First-principles data

With PET-MAD-S 1.6 (machine-learned potential), we obtain for Ba₂SrAg(11-20) [R3m, no. 160] (film thickness 9.0 Å) a surface energy of 0.42 J/m^2.